Q: What does WC give for YZn₂Al₂ (No. 139) (remark: without LO-TO splitting)?
A: The highest optical phonon frequency at Γ is 320 cm-1.

Q: What does DFT-r2SCAN give for Ti₂InN (No. 166) (remark: without LO-TO splitting)?
A: The highest optical phonon frequency at Γ is 575 cm-1.